* decomposition of adsorbed CH2C(C)C to adsorbed CH2CC and adsorbed atomic carbon on the Ru(0001) surface: non-spin-polarized r²SCAN+rVV10//rev-vdW-DF2 (remark: the same calculation in rev-vdW-DF2 missed its lab check; these minima needn't be the lowest) forward activation energy from the local minimum immediately preceding the transition state 0.553 eV, barrier of the reverse reaction from the nearest minimum on the product side of the transition state 0.479 eV